Calculations on Mo(C6H6)2 adsorbed on a full inhibitor layer of butanethiol (bound by BuSH → C4H9S* + ½ H2; 5.6 per nm²) on TiN (100), bare (supercell area of 1.78 nm²) with rev-vdW-DF2//r²SCAN+rVV10 (remark: not checked against measurements; a structure isn't fully relaxed; its electronic state is in doubt; the reference layer relaxed to a lower form) yield a molecular ΔE_ads (negative for binding) of -0.31 eV.
With harmonic transition-state theory on r²SCAN+rVV10//rev-vdW-DF2, we obtain for the reaction CH3N(CH3)CH2C(CH2)O* + O* → CH3N(CH2)CH2C(CH2)O* + OH* on Cu(111) (remark: the same calculation in rev-vdW-DF2 missed its lab check on barriers) a base-10 logarithm of the per-site forward rate constant in s⁻¹ at 200 °C and unit coverages of 2.2, a base-10 logarithm of the per-site forward rate constant in s⁻¹ at 300 °C and unit coverages of 4.0, a base-10 logarithm of the per-site forward rate constant in s⁻¹ at 400 °C and unit coverages of 5.3 and a log10(k_rev/s⁻¹) at 300 °C, per site at unit coverages of 4.4.
Calculations on the gas-phase reaction SeH(SH) → SeH + SH with ωB97M-V//PBE0-D3(BJ) (remark: not checked against measurements) yield an enthalpy of bond dissociation at 298 K of 231.5 kJ mol⁻¹, a reaction free energy at 298 K and 1 bar of 195 kJ mol⁻¹, a reaction free energy at 500 K and 1 bar of 169 kJ mol⁻¹ and a reaction free energy at 700 K and 1 bar of 144 kJ mol⁻¹.
With DFT-r2SCAN, we obtain for a free-standing 1.71 nm thick (110) film of NiSi2 in Fm-3m (9 atomic layers) a relaxed d_1,2 (top layer = 1) of 1.896 Å, a relaxed d_2,3 (top layer = 1) of 1.911 Å and a relaxed d_3,4 (top layer = 1) of 1.896 Å.
Calculations on a free-standing (100) film of 2 cation layers cut from polar orthorhombic (Pca21) HfO2 (polar axis c, with 2 H2O taken up on each face per 25 Å² cell) with HSE06 on r²SCAN+rVV10 geometries (remark: not checked against measurements; sensitive to the arrangement of H; the k-mesh can miss a band edge) yield a depth of the bulk conduction band minimum below the mean vacuum level of the two faces of 0.69 eV.
Calculations on substitutional magnesium on the tin site (Mg_Sn) in rutile tin dioxide in P42/mnm (charge -1, spin 1/2, about Cs symmetry, nucleus: Sn with 6 O at 2.01 to 2.08 Å, 4.66 Å from the atom with the most spin) with DFT-HSE06 yield an integrated spin magnetization in the atom's Voronoi volume of 0.000 electrons.
Calculations on the reaction AlH3(N(CH3)3)* → AlH3* + N(CH3)3* on Al/Sc-terminated Al3Sc(111) precovered with 16.4 Al per nm² (A = 1.16 nm²) with RPBE//rev-vdW-DF2 (remark: the surface itself rearranges; the layer rearranges into a lower form than its reference; only an estimate, as no saddle converged) yield an activation energy (Ea) relative to the adsorbed reactant state of 0.55 eV, a transition-state energy relative to the gas-phase reactant of 0.06 eV and a transition-state energy relative to that on the clean surface, both referenced to the gas phase of 0.24 eV.
Calculations on tetragonal (P42/nmc) ZrO2 with Sc on 9.38% of the cation sites and V on 9.38% of the cation sites (stress-free, one quasi-random Zr26Sc3V3O64 cell) with DFT-PBEsol (remark: not checked against measurements) yield a computed E_gap (counting any defect levels) of 2.3 eV.
Calculations on an O atom (bonded to 1 In and 2 Ga; 3.23 Å from the defect) at an O vacancy holding two H (charge +2; as one H on metal and a hydroxyl; the missing O was bonded to 2 Ga and 1 Zn; nearest metals Ga at 1.7 Å, Zn at 1.9 Å, Ga at 2.5 Å, Ga at 3.1 Å and In at 3.5 Å) in amorphous In-Ga-Zn oxide (In:Ga:Zn = 1:3:2) with HSE06 on r²SCAN geometries (remark: such values missed their lab check; a learned potential made the glass) yield a C_Q(¹⁷O) of 4.81 MHz.
Calculations on a 180° domain wall on the (010) plane of Pca2_1 Hf0.929Si0.071O2 (tetragonal pattern flipped at the wall, polar layers unshifted, local structure as in the Pbca phase, one random solid-solution snapshot, N = 168 sites) with r²SCAN+rVV10 (remark: not checked against measurements) yield a domain wall energy density of 13 mJ/m².
With rev-vdW-DF2, we obtain for O* on Mo(110) with 3.6 pre-adsorbed Br* per nm² (A = 1.12 nm²) a closest O(ads)–Mo(surf) contact of 2.02 Å.
Calculations on an S vacancy near the interface of amorphous SiO2 on monolayer MoS2 (z = 1.5 Å into the ML MoS2 from interface 2, site with 3 Mo nearest neighbours) with HSE06+D3(BJ) (remark: one site in one model; shallow levels aren't counted; a nearby site is lower; the defect moves or rebonds away from this site; a broken-symmetry spin state) yield a stable defect charge at EF = EV of 1L-MoS2 of 1 e and a charge state with the lowest formation energy for EF at the CBM of ML MoS2 of -1 e.